Crystal, System, Theory, Remark, Nuclear quadrupole interaction constant C_Q(¹¹⁵In) [MHz]
low-density a-InGaZnO4 (ρ = 5.53 g/cm³), "In atom (bonded to 6 O at 2.10 to 2.38 Å), quenched sample no. 1, free of defects", LAK on r²SCAN geometries, "such values missed their lab check, which had only other elements; a learned potential made the glass", -160